- clean Rh(111) surface, surface Rh atom (bonded to 9 Rh, and to C of the adsorbate; level with the adsorbate-free surface's top heavy atom; one of 3 alike) beside reacted GaMe3 (split into CH3Ga (on Rh) and 2 × CH3 (on Rh)), coverage 1.01 × 10¹⁴ cm⁻²: r2SCAN+rVV10 (remark: other products may be lower) shortest bond length Rh-Rh 2.65 Å, longest bond length Rh-Rh 2.71 Å, bond length Rh-C (to the adsorbate) 2.27 Å